DFT (r2SCAN) run on Zr2TiBi (P4/mmm) finished: unscreened plasma energy of free electrons = 2.13 eV, lowest plasmon = 16.82 eV, sunlight absorbed by an opaque piece = 46 %, daylight through a 10 nm film = 19 %, width of hyperbolic range = 0.00 eV, mean interband ε2 from 800 to 2500 nm = 29